Simulation summary

Nb2CN (space group C2/m, monoclinic) by r²SCAN (remark: doubtful: it includes the strain energy of another functional's geometry) -> E_form -0.94 eV per atom